InGaZnO4 quenched into the amorphous state at 3 K ps⁻¹, O atom (bonded to 1 In and 3 Zn; 3.50 Å from the defect) at interstitial H (charge +1; as a hydroxyl; nearest metals Zn at 2.4 Å, Zn at 2.4 Å, In at 2.5 Å, Ga at 2.6 Å and Ga at 2.9 Å) by HSE06 on r2SCAN geometries (remark: such values missed their lab check; a learned potential made the glass; includes a lasting rearrangement of the glass; the sign means little, as η is near 1) => electric quadrupole coupling constant C_Q of the O-17 nucleus -2.33 MHz